DFT results

aqueous reaction HF + H8O13Si8 (SMILES O[Si]12O[SiH]3O[SiH]4O[SiH]5O[SiH](O3)O[SiH](O[SiH](O5)O[SiH](O4)O1)O2) → H7FO12Si8 (SMILES F[Si]12O[SiH]3O[SiH]4O[SiH]5O[SiH](O3)O[SiH](O[SiH](O5)O[SiH](O4)O1)O2) + H2O, purely implicit solvation in pure water, undissociated molecules at 1 M
functional: r²SCAN-D4/SMD//B3LYP-D4
remark: checked against only a few measurements; the continuum hydrates HF too weakly
Gibbs energy of reaction at 25 °C: -30.3 kJ/mol

reaction of H3PO4 with SiF(OH)2(NHSiH3) in aqueous solution to form SiH3(NH2) and SiF(OH)2(OP(O)(OH)2), purely implicit solvation in pure water, undissociated molecules at 1 M
functional: ωB97M-V/SMD//B3LYP-D4
remark: checked against only a few measurements
Gibbs energy of reaction at 25 °C: -22.2 kJ/mol
electronic energy of reaction: -23.2 kJ/mol

reaction of H3PO4 with Si(OH)3(NHSiF3) in aqueous solution to form SiF3(NH2) and Si(OH)3(OP(O)(OH)2), purely implicit solvation in pure water, undissociated molecules at 1 M
functional: PBE0-D3(BJ)/SMD//B3LYP-D4
remark: checked against only a few measurements
Gibbs energy of reaction at 25 °C: -35.9 kJ/mol

the aqueous reaction NH3 + SiH(SiH3)3 → Si(NH2)(SiH3)3 + H2, undissociated molecules at 1 mol/L in pure water, no explicit solvent
functional: ωB97M-V/SMD//B3LYP-D4
remark: checked against only a few measurements
Gibbs energy of reaction at 25 °C: 0.7 kJ/mol
electronic energy of reaction: 4.8 kJ/mol

the aqueous reaction H3PO4 + GeH(OH)(GeH3)2 → H2O + P(O)(OH)2(OGeH(GeH3)2), undissociated molecules at 1 mol/L in pure water, no explicit solvent
functional: ωB97M-V/SMD//B3LYP-D4
remark: checked against only a few measurements
Gibbs energy of reaction at 25 °C: -14.9 kJ/mol
electronic energy of reaction: -38.3 kJ/mol

reaction of H2O with Ge(SiH3)3(SiH2OH) in water to give SiH2(OH)2 and GeH(SiH3)3, purely implicit solvation in pure water, undissociated molecules at 1 M
functional: DLPNO-CCSD(T)/CBS//B3LYP-D4 plus ωB97M-V/SMD solvation
remark: checked against only a few measurements
Gibbs energy of reaction at 25 °C: -85.2 kJ/mol

the aqueous reaction Si(OH)2(CH3)(OSi(OH)3) + H2O → Si(OH)3(CH3) + Si(OH)4, undissociated molecules at 1 mol/L in pure water, no explicit solvent
functional: DLPNO-CCSD(T)/CBS//B3LYP-D4 plus ωB97M-V/SMD solvation
remark: checked against only a few measurements
Gibbs energy of reaction at 25 °C: 5.7 kJ/mol

aqueous reaction H2O2 + H16Si10 (SMILES [SiH2]1[SiH]2[SiH2][SiH]3[SiH2][SiH]1[SiH2][SiH]([SiH2]2)[SiH2]3) → H2O + H16OSi10 (SMILES O1[SiH2][SiH]2[SiH2][SiH]3[SiH2][SiH]1[SiH2][SiH]([SiH2]2)[SiH2]3), purely implicit solvation in pure water, undissociated molecules at 1 M
functional: PBE0-D3(BJ)/SMD//B3LYP-D4
remark: checked against only a few measurements
Gibbs energy of reaction at 25 °C: -438.4 kJ/mol

reaction of HF with GeH(GeH3)(SiH3)2 in water to give GeHF(GeH3)(SiH3) and SiH4, purely implicit solvation in pure water, undissociated molecules at 1 M
functional: ωB97M-V/C-PCM//B3LYP-D4
remark: checked against only a few measurements
Gibbs energy of reaction at 25 °C: -25.3 kJ/mol

aqueous NH3 + Si(OH)3(OB(OH)2) reaction that gives B(OH)2(NH2) + Si(OH)4, purely implicit solvation in pure water, undissociated molecules at 1 M
functional: DLPNO-CCSD(T)/CBS//B3LYP-D4 plus ωB97M-V/SMD solvation
remark: checked against only a few measurements
Gibbs energy of reaction at 25 °C: 18.1 kJ/mol

the aqueous reaction HF + Si(OH)2(OSiH3)2 → H2O + SiF(OH)(OSiH3)2, undissociated molecules at 1 mol/L in pure water, no explicit solvent
functional: PBE0-D3(BJ)/SMD//B3LYP-D4
remark: checked against only a few measurements; the continuum hydrates HF too weakly
Gibbs energy of reaction at 25 °C: -29.8 kJ/mol

reaction of CH3C(O)OOH with GeHF(GeH3)2 in water to give CH3COOH and GeHF(GeH3)(OGeH3), purely implicit solvation in pure water, undissociated molecules at 1 M
functional: r²SCAN-D4/SMD//B3LYP-D4
remark: checked against only a few measurements
Gibbs energy of reaction at 25 °C: -355.2 kJ/mol

the aqueous reaction H2O2 + SiH(OSiH3)3 → Si(OOH)(OSiH3)3 + H2, undissociated molecules at 1 mol/L in pure water, no explicit solvent
functional: r²SCAN-D4/SMD//B3LYP-D4
remark: checked against only a few measurements
Gibbs energy of reaction at 25 °C: -68.9 kJ/mol

aqueous NH2OH + Ge(OH)3(OGe(OH)3) reaction that gives Ge(OH)3(ONH2) + Ge(OH)4, purely implicit solvation in pure water, undissociated molecules at 1 M
functional: LC-ωPBE-D3(BJ)/SMD//B3LYP-D4
remark: checked against only a few measurements
Gibbs energy of reaction at 25 °C: 8.6 kJ/mol

reaction of H2O2 with SiH2(SiH3)2 in water to give SiH2(OOH)(SiH3) and SiH4, purely implicit solvation in pure water, undissociated molecules at 1 M
functional: PBE0-D3(BJ)/SMD//B3LYP-D4
remark: checked against only a few measurements
Gibbs energy of reaction at 25 °C: -34.0 kJ/mol

reaction of HF with SiH3(GeH3) in water to give GeH2F(SiH3) and H2, purely implicit solvation in pure water, undissociated molecules at 1 M
functional: ωB97M-V/SMD//B3LYP-D4
remark: checked against only a few measurements; the continuum hydrates HF too weakly
Gibbs energy of reaction at 25 °C: -25.3 kJ/mol
electronic energy of reaction: -21.6 kJ/mol

aqueous H2O2 + Ti(NH2)3(NHTi(NH2)3) reaction that gives Ti(NH2)4 + Ti(NH2)3(OOH), purely implicit solvation in pure water, undissociated molecules at 1 M
functional: LC-ωPBE-D3(BJ)/SMD//B3LYP-D4
remark: checked against only a few measurements
Gibbs energy of reaction at 25 °C: -34.4 kJ/mol

solution-phase reaction Ta(O)(OH)2(OTa(O)(OH)2) + H3PO4 = Ta(O)(OH)2(OP(O)(OH)2) + Ta(O)(OH)3 (as written, in water), purely implicit solvation in pure water, undissociated molecules at 1 M
functional: LC-ωPBE-D3(BJ)/SMD//B3LYP-D4
remark: checked against only a few measurements
Gibbs energy of reaction at 25 °C: 0.1 kJ/mol

reaction of NH3 with Ge(OH)3(OSiH3) in water to give SiH3(OH) and Ge(OH)3(NH2), purely implicit solvation in pure water, undissociated molecules at 1 M
functional: LC-ωPBE-D3(BJ)/SMD//B3LYP-D4
remark: checked against only a few measurements
Gibbs energy of reaction at 25 °C: 22.0 kJ/mol

reaction of H2O with Si(SiH3)(OSiH3)3 in water to give SiH3(OH) and Si(OH)(SiH3)(OSiH3)2, purely implicit solvation in pure water, undissociated molecules at 1 M
functional: LC-ωPBE-D3(BJ)/SMD//B3LYP-D4
remark: checked against only a few measurements
Gibbs energy of reaction at 25 °C: 11.7 kJ/mol

reaction of CH3C(O)OOH with SiH2(OH)(SiH2PH2) in water to give CH3COOH and SiH2(OH)(OSiH2PH2), purely implicit solvation in pure water, undissociated molecules at 1 M
functional: r²SCAN-D4/SMD//B3LYP-D4
remark: checked against only a few measurements
Gibbs energy of reaction at 25 °C: -517.0 kJ/mol

aqueous reaction H2O + H6N2O2Si2 (SMILES O[Si]1(O)N[SiH2]N1) → Si(OH)3(NHSiH2NH2), purely implicit solvation in pure water, undissociated molecules at 1 M
functional: DLPNO-CCSD(T)/CBS//B3LYP-D4 plus ωB97M-V/SMD solvation
remark: checked against only a few measurements
Gibbs energy of reaction at 25 °C: -89.7 kJ/mol

reaction of NH2OH with SiF(OH)2(OSiH3) in water to give SiF(OH)2(ONH2) and SiH3(OH), purely implicit solvation in pure water, undissociated molecules at 1 M
functional: ωB97M-V/SMD//B3LYP-D4
remark: checked against only a few measurements
Gibbs energy of reaction at 25 °C: 19.0 kJ/mol
electronic energy of reaction: 20.4 kJ/mol

reaction of CH3C(O)OOH with GeHF(SiH3)2 in water to give CH3COOH and GeHF(SiH3)(OSiH3), purely implicit solvation in pure water, undissociated molecules at 1 M
functional: PBE0-D3(BJ)/SMD//B3LYP-D4
remark: checked against only a few measurements
Gibbs energy of reaction at 25 °C: -423.8 kJ/mol

reaction of HF with Si(OH)3(OBF2) in water to give BF3 and Si(OH)4, purely implicit solvation in pure water, undissociated molecules at 1 M
functional: LC-ωPBE-D3(BJ)/SMD//B3LYP-D4
remark: ωB97M-V favors borates' fluorination far too much, to judge by measurements; the continuum hydrates HF too weakly
Gibbs energy of reaction at 25 °C: -10.8 kJ/mol

aqueous process yielding Si(OH)2(OSiH3)(OC(O)(CH3)) + SiH3(OH) from CH3COOH + Si(OH)2(OSiH3)2, purely implicit solvation in pure water, undissociated molecules at 1 M
functional: LC-ωPBE-D3(BJ)/SMD//B3LYP-D4
remark: checked against only a few measurements
Gibbs energy of reaction at 25 °C: 30.6 kJ/mol

the aqueous reaction HCl + Ge(OH)3(OSiH3) → SiH3(OH) + GeCl(OH)3, undissociated molecules at 1 mol/L in pure water, no explicit solvent
functional: LC-ωPBE-D3(BJ)/SMD//B3LYP-D4
remark: checked against only a few measurements
Gibbs energy of reaction at 25 °C: -23.0 kJ/mol

reaction of H2O with SiH2(OSiH3)2 in water to give SiH2(OH)(OSiH3) and SiH3(OH), purely implicit solvation in pure water, undissociated molecules at 1 M
functional: r²SCAN-D4/SMD//B3LYP-D4
remark: checked against only a few measurements
Gibbs energy of reaction at 25 °C: 2.9 kJ/mol

aqueous reaction HOOCCOOH + Al(OH)2(OAl(OH)2(H2O))(H2O) → Al(OH)2(OC(O)(C(O)(OH)))(H2O) + Al(OH)3(H2O), purely implicit solvation in pure water, undissociated molecules at 1 M
functional: ωB97M-V/C-PCM//B3LYP-D4
remark: checked against only a few measurements
Gibbs energy of reaction at 25 °C: 20.9 kJ/mol

the aqueous reaction H11N7Si4 (SMILES N[Si]12N[SiH]3N[SiH](N[SiH](N3)N1)N2) + H3PO4 → H14N7O4PSi4 (SMILES N[SiH]1N[SiH]2N[SiH](N1)N[Si](N)(OP(=O)(O)O)N2), undissociated molecules at 1 mol/L in pure water, no explicit solvent
functional: LC-ωPBE-D3(BJ)/SMD//B3LYP-D4
remark: checked against only a few measurements
Gibbs energy of reaction at 25 °C: -139.6 kJ/mol

aqueous reaction HF + H4O7Si4 (SMILES O[Si]12O[SiH]3O[SiH](O[SiH](O3)O1)O2) → H3FO6Si4 (SMILES F[Si]12O[SiH]3O[SiH](O[SiH](O3)O1)O2) + H2O, purely implicit solvation in pure water, undissociated molecules at 1 M
functional: ωB97M-V/C-PCM//B3LYP-D4
remark: checked against only a few measurements
Gibbs energy of reaction at 25 °C: -15.6 kJ/mol

the aqueous reaction H2O + Sn(OH)3(OIn(OH)2(H2O)) → In(OH)3(H2O) + Sn(OH)4, undissociated molecules at 1 mol/L in pure water, no explicit solvent
functional: PBE0-D3(BJ)/SMD//B3LYP-D4
remark: checked against only a few measurements
Gibbs energy of reaction at 25 °C: 1.1 kJ/mol